Computed values

NH2/H-terminated Si(100)-(2×1) (one of each per dimer, all NH2 on the same side of the dimer row), band of the antisymmetric N-H stretch of NH2 bonded to Si (the higher in wavenumber of 2 such; one mode per cell) at the reacting site after the step N-H* + MoO2Cl2 → N-MoO2Cl* + HCl, cell area 1.2 nm² by rev-vdW-DF2 (remark: not checked against measurements; the product may have lower forms) => infrared intensity per cell for polarization perpendicular to the surface 0.8 km/mol
β-Si3N4(0001) surface terminated with 6.0 NH2 and 6.0 NH per nm², band of the rock of NH2 bonded to Si (the highest in wavenumber of 3 such; one mode per cell) at the reacting site after the step N-H* + Hf(NEtMe)4 → N-Hf(NEtMe)3* + HNEtMe, cell area 1.5 nm² by DFT-PBEsol (remark: not checked against measurements; the product may have lower forms; rough, from few k-points) => IR band intensity per simulation cell (sum over both field directions parallel to the surface) 180 km/mol
(101)-oriented alpha-cristobalite SiO2 with 4.9 Q3 Si-OH surface sites per nm², band of the bend of OH bonded to Hf and Si (mixed with the bend of OH bonded to Si; motion of the slab's own bonds; the higher in wavenumber of 2 such; 2 modes per cell) at the reacting site before the step Hf-O-H* + HfCl4 → Hf-O-HfCl3* + HCl (earlier: HfCl4 binds at O-H and loses Cl as HCl, then H2O replaces the grafted group's Cl with OH, releasing HCl (three times)), cell area 1.6 nm² by r2SCAN+rVV10 (remark: not checked against measurements) => infrared intensity per cell for polarization perpendicular to the surface 16 km/mol
2×1-reconstructed (100) face of germanium with one hydrogen atom chemisorbed on every dimer atom, band of the rock of CH3 bonded to N (the 2nd highest in wavenumber of 3 such; one mode per cell) at the reacting site after the step Ge-H* + SiMe3(NMe2) → Ge-NMe2* + SiHMe3, cell area 1.3 nm² by r2SCAN+rVV10 (remark: not checked against measurements; this method's intensities are noisy on Si and Ge, and weak ones by twofold or more; the product may have lower forms) => infrared intensity per cell for polarization perpendicular to the surface 1.4 km/mol